tetragonal ScNi₂Si₂ (space group I4/mmm, no. 139) / r2SCAN / phonon energy at which the cumulative resistivity at 77 K reaches 50% of its total: 18 meV
orthorhombic NbSbO₄ (space group Pnna, no. 52) / r2SCAN / E_f: -2.30 eV atom⁻¹
tetragonal Y₅AgS₈ (space group I4̄, no. 82) / r2SCAN / frequency of the strongest IR mode: 226 cm-1 / maximum IR mode intensity: 1902 km/mol / total IR intensity: 8001 km/mol / highest polar LO phonon frequency: 332 cm-1
triclinic GaSeS (space group P1, no. 1) / r2SCAN+rVV10 and r2SCAN / hole Fröhlich coupling constant: 1.59 / polaronic binding energy of a hole: 51 meV / effective mass of the hole polaron: 2.8 m0 / average energy of the polar longitudinal-optic modes: 30 meV
tetragonal CeAu₂Al₂ (space group P4/nmm, no. 129) / r2SCAN / rms displacement of Ce along c at 298 K: 0.090 Å / u_rms,⊥c(Ce, 298 K): 0.084 Å / rms displacement of Au along c at 298 K: 0.095 Å / u_rms,⊥c(Au, 298 K): 0.095 Å / rms displacement of Al along c at 298 K: 0.093 Å / u_rms,⊥c(Al, 298 K): 0.095 Å
rhombohedral BaZrO₃ (space group R3̄c, no. 167) / r2SCAN / electronic dielectric constant: 4.48 / ε_ionic: 48.8 / refr. index: 2.12 / n_max − n_min: 0.001 / normal-incidence reflectance below the band gap: 0.129 / electronic polarisability: 9.54 Å³ per formula unit; vs experimental value: BaZrO3 (Pm-3m): electronic permittivity 4
monoclinic PtP₂S₆ (space group C2, no. 5), at 300 K / r2SCAN+rVV10 / median heat-carrier speed in the most thermally conductive direction: 2.9 km/s / median lifetime of heat-carrying phonons along the direction of highest thermal conductivity: 41 ps
alpha-cristobalite SiO₂ / r2SCAN / mean onsite force constant of the silicon atoms: 795 N/m / mean onsite force constant of the oxygen atoms: 419 N/m
monoclinic La₂YRhO₆ (space group P2₁/c, no. 14) / r2SCAN / highest polar LO phonon frequency: 635 cm-1
monoclinic Cu₃AsSe₃S (space group Cm, no. 8), electrons as charge carriers / r2SCAN + SOC (remark: The undoped crystal's own electrons and holes change the coefficient by 10 μV/K or more up to 10²¹ per cm³ at 300 K, up to 10²¹ at 600 K and up to 10²¹ at 900 K, and the second set's often at heavier doping and lower temperature too. Those values, of which some even have their sign reversed, hang on the overlap, and on giving electrons and holes the same relaxation time. r2SCAN can close a real gap. HSE06 gives these bands no gap) / thermoelectric power at room temperature and a carrier density of 1e+18 cm⁻³: 26 uV/K / thermoelectric power at room temperature and a carrier density of 1e+19 cm⁻³: 26 uV/K / thermoelectric power at room temperature and a carrier density of 1e+20 cm⁻³: 25 uV/K / thermoelectric power at room temperature and a carrier density of 1e+21 cm⁻³: -4 uV/K
ZnSiAsP (space group Cc) / HSE06 / electronic dielectric constant: 9.56 / refr. index: 3.09 / n_max − n_min: 0.020 / normal-incidence reflectance below the band gap: 0.261 / electronic polarisability: 14.2 Å³ per formula unit
tetragonal Sr₃CoO₅ (space group I4/mcm, no. 140) / r2SCAN+U / computed direct gap E_g^dir: 0.96 eV
monoclinic C₁₀H₁₀BaO₈S₂ (space group C2/c, no. 15) / r2SCAN and r2SCAN+rVV10 / electronic dielectric constant: 2.89 / ε_ionic: 2.78 / refr. index: 1.70 / n_max − n_min: 0.115 / normal-incidence reflectance below the band gap: 0.067 / electronic polarisability: 29.6 Å³ per formula unit
orthorhombic CuZrTiO₅ (space group P2₁2₁2₁, no. 19) / r2SCAN / root-mean-square displacement of Cu along one axis at 298 K: 0.081 Å / root-mean-square displacement of Zr along one axis at 298 K: 0.071 Å / root-mean-square displacement of Ti along one axis at 298 K: 0.068 Å / root-mean-square displacement of O along one axis at 298 K: 0.086 Å
hexagonal Rb₂TiF₆ (space group P6₃mc, no. 186) / r2SCAN (remark: signs depend on the cell's orientation) / electronic contribution to the electro-optic coefficient r13: -0.05 pm/V / electronic contribution to the electro-optic coefficient r33: 0.02 pm/V / electronic contribution to the electro-optic coefficient r51: -0.05 pm/V
cubic ErP (space group Fm3̄m, no. 225), positive charge carriers (holes) / HSE06 / thermoelectric power at room temperature and a carrier density of 1e+18 cm⁻³: -6 uV/K / thermoelectric power at room temperature and a carrier density of 1e+19 cm⁻³: -6 uV/K / thermoelectric power at room temperature and a carrier density of 1e+20 cm⁻³: -5 uV/K / thermoelectric power at room temperature and a carrier density of 1e+21 cm⁻³: 14 uV/K
orthorhombic Sr₂ScAlS₅ (space group Cmc2₁, no. 36) / r2SCAN / Sr rms displacement from equilibrium along a, ⟨u_a²⟩^(1/2), at 298 K: 0.087 Å / r.m.s. amplitude of vibration of strontium parallel to the b axis at 298 K: 0.115 Å / rms displacement of Sr along c at 298 K: 0.113 Å / Sc rms displacement from equilibrium along a, ⟨u_a²⟩^(1/2), at 298 K: 0.085 Å / r.m.s. amplitude of vibration of scandium parallel to the b axis at 298 K: 0.092 Å / rms displacement of Sc along c at 298 K: 0.096 Å
Ba3Se2S (space group P-3m1), at 300 K / r2SCAN+rVV10 / a-axis κ_ph within one 100 nm crystallite: 3.8 W/(m K) / lattice contribution to the thermal conductivity along b within one grain of size 100 nm: 3.8 W/(m K) / lattice thermal conductivity along the c axis within a single 100 nm grain: 3.5 W/(m K)
tetragonal ZnGaAlS₄ (space group I4̄, no. 82), at 300 K / r2SCAN / phonon frequency at which cumulative κ_lat reaches 50% of the total: 48 cm-1 / phonon frequency at which cumulative κ_lat reaches 90% of the total: 83 cm-1
trigonal YTiSbO₆ (space group P3̄1c, no. 163) / r2SCAN / upper limit of the phonon spectrum: 731 cm-1 / highest LO phonon frequency at Γ: 731 cm-1 / phonon band center: 379 cm-1 / Debye temperature from the first moment of the phonon density of states: 727 K / max. phononic bandgap width: 15 cm-1 / ZPE: 70.4 meV per atom
rhombohedral HfSe₂ (space group R3̄m, no. 166), positive charge carriers (holes) / r2SCAN + SOC (remark: The undoped crystal's own electrons and holes change the coefficient by 10 μV/K or more up to 10¹⁸ per cm³ at 600 K and up to 10¹⁹ at 900 K, and the second set's often at heavier doping and lower temperature too. Those values hang on the gap, and on giving electrons and holes the same relaxation time. r2SCAN usually makes a gap too narrow. HSE06 gives these bands a gap of 0.83 eV) / peak τ-scaled power factor σS²/τ at room temperature: 5.8 ×10¹⁰ W/(m K² s) / peak τ-scaled power factor σS²/τ at 600 K: 18 ×10¹⁰ W/(m K² s) / peak τ-scaled power factor σS²/τ at 900 K: 32 ×10¹⁰ W/(m K² s)
triclinic Ti₄SnO₁₀ (space group P1̄, no. 2), electrons as charge carriers / r2SCAN + SOC / peak τ-scaled power factor σS²/τ at room temperature: 9.9 ×10¹⁰ W/(m K² s) / peak τ-scaled power factor σS²/τ at 600 K: 23 ×10¹⁰ W/(m K² s) / peak τ-scaled power factor σS²/τ at 900 K: 31 ×10¹⁰ W/(m K² s)
monoclinic SrNb₂O₆ (space group P2₁/c, no. 14), at 300 K / r2SCAN / κ_L along a: 5.1 W/(m K) / lattice thermal conductivity along the b axis: 3.6 W/(m K) / c-axis lattice thermal conductivity: 3.5 W/(m K)
Cu6TaNbTe8 (space group P-4m2) / r2SCAN+rVV10 and r2SCAN (remark: signs depend on the cell's orientation) / piezoelectric stress coefficient e15: -0.10 C/m2 / piezoelectric stress coefficient e31: -0.10 C/m2